When the GaAs(110)/AlInAs2(112) [zincblende (110)] interface, fit 2 is calculated with r2SCAN+rVV10 with HSE06 band edges (remark: not checked against measurements), the valence band lineup (GaAs measured from AlInAs2) is 0.19 eV and the conduction band lineup (GaAs measured from AlInAs2) is 0.10 eV.